[DD-r2SCANH] GaPOS3 (space group #1), +1.2% [001] uniaxial strain: calculated smallest direct gap = 5.069 eV
[HSE06+D3(BJ)] HfSe3 (space group P21/m), -1.5% uniaxial strain along [010]: calculated smallest direct gap = 0.847 eV, E_strain = 2.360 meV atom⁻¹, uniaxial stress σ (positive in tension) = -2.137 GPa
[evGW0@r2SCAN] In3GaAlN5 (space group R3m): calculated smallest direct gap = 0.971 eV
[HSE06 hybrid DFT] Al2GeTe (space group #122), under +1.5% shear between [100] and [001]: calculated smallest direct gap = 1.611 eV
[HSE06 hybrid DFT] CsRbAg2S2 (space group #99): calculated smallest direct gap = 1.742 eV
[HSEsol] Ti2Pd2GeSi (space group #160), -1.2% isotropic strain within the (0001) plane: calculated smallest direct gap = 1.683 eV
[DFT (PBEsol)] Na2BiInTe4 (space group P2/m) (remark: doubtful: the gap is so narrow that the bands may be crossed or inverted): calculated smallest direct gap = 0.396 eV
[HSE06 hybrid DFT] Ag2GaAlO4 (space group Pmma): calculated smallest direct gap = 2.497 eV